First-principles data

tetragonal Ba$_2$HfTe$_2$S$_2$ (I4/mmm), p-type conduction
functional: r²SCAN+SOC
remark: The undoped crystal's own electrons and holes change the coefficient by 10 μV/K or more up to 10¹⁸ per cm³ at 300 K, up to 10¹⁹ at 600 K and up to 10²⁰ at 900 K, and the second set's often at heavier doping and lower temperature too. Those values, of which some even have their sign reversed, hang on the gap, and on giving electrons and holes the same relaxation time. r2SCAN usually makes a gap too narrow. HSE06 gives these bands a gap of 0.56 eV
(S²σ/τ)_max at room temperature subject to abs(S) ≥ 100 μV/K: 4.0 ×10¹⁰ W/(m K² s)